First-principles data

an antiparallel bilayer of H-WTe2 on GaS in AbbA CbC stacking (atomic planes listed from the bottom, A/B/C for anions, layers strained to share one in-plane unit cell) was studied in rev-vdW-DF2 (remark: not checked against measurements; sensitive to the choice of valence shells), where its stacking energy relative to AbbA BaB equals 14.57 meV per unit cell and its interlayer spacing d (between the facing atomic planes) equals 3.348 Å.